SO⁺ + F + 2e⁻ channel in electron ionization of gaseous SOF
functional: B2GP-PLYP-D3(BJ)//ωB97X-D3(BJ)
remark: not checked against measurements
0 K thermochemical threshold energy: 13.86 eV

the gas-phase dissociative electron attachment e⁻ + B(CH2SiMe3)Cl2 → B(CH2SiMe3)Cl + Cl⁻
functional: B2GP-PLYP-D3(BJ)//ωB97X-D3(BJ)
remark: not checked against measurements
0 K thermochemical threshold energy: 1.65 eV

bare α-MoO3(010), ligand transfer O* + TiF4 → O-TiF3* + F*, which hands F to a top Mo atom (originally bonded to 6 O), 1.29 nm² cell
functional: r²SCAN+rVV10
remark: not checked against measurements; a lower path may exist; the slab may be too thin
activation energy from the adsorbed state: 0.93 eV
saddle-point energy relative to the separated reactants: 0.39 eV
reverse reaction barrier: 0.09 eV
overall barrier (largest rise from any state to a later one): 0.93 eV

hydroxylated α-Al2O3(0001), with 15.3 bridging OH per nm², Cl atom (in Cl2HHfO; bonded to Hf; accepting an H bond from O; Cl-Hf 2.46 Å) of the adsorbed product of the step O-HfCl3* + H2O → O-HfCl2(OH)* + HCl (earlier: HfCl4 binds at O-H and loses Cl as HCl), coverage 0.73 per nm²
functional: r²SCAN on r²SCAN+rVV10 geometries
remark: the product may have lower forms
Q_Bader of Cl (ground state): -0.71 e
net Bader charge of the core-ionized chlorine atom, core-hole charge included: 0.06 e
Bader electrons gained by the adsorbate upon core-hole creation (overestimates the charge transfer): 0.18

vapor-phase conversion of HfI4 and AlCl3 into HfClI3 and AlCl2I by exchange of ligands
functional: collision-limit rate theory on r²SCAN-D4//ωB97X-D3(BJ)
remark: not checked against measurements; no saddle was found, and the real rate may be far lower
log10 of the upper-bound bimolecular rate constant in cm³/(molecule·s) at 100 °C (high-pressure limit): -9.7
log10 of the upper-bound bimolecular rate constant in cm³/(molecule·s) at 200 °C (high-pressure limit): -9.6
log10 of the upper-bound bimolecular rate constant in cm³/(molecule·s) at 300 °C (high-pressure limit): -9.6
log10 of the upper-bound bimolecular rate constant in cm³/(molecule·s) at 400 °C (high-pressure limit): -9.6

Sc–In pair (neutral atoms, isolated), lowest electronic state found, head-on collision, by centre-of-mass energy
functional: scalar-relativistic PBE0
remark: not checked against measurements
classical turning point at 1000 eV: 0.602 Å
classical turning point at 3000 eV: 0.413 Å

*CH3NH2 → *CH2NH2 + *H on t-MoSi2(112) (tetragonal phase, Si-terminated)
functional: rev-vdW-DF2
remark: this method missed its lab check; the barrier may be too low, as DFT didn't follow the whole path
reaction barrier measured from the adsorbed reactant: 1.69 eV
E_TS − E(gas-phase reactant): 0.43 eV

free-standing (-101) slab of monoclinic (P21/c) ZrO2 with 8 cation layers, at -3% biaxial strain, bare
functional: r²SCAN+rVV10
remark: not checked against measurements
layer-averaged bond length for cation layer 1 (layer 1 outermost, both faces averaged): 2.083 Å
layer-averaged bond length for cation layer 2 (layer 1 outermost, both faces averaged): 2.132 Å
layer-averaged bond length for cation layer 3 (layer 1 outermost, both faces averaged): 2.132 Å
layer-averaged bond length for cation layer 4 (layer 1 outermost, both faces averaged): 2.129 Å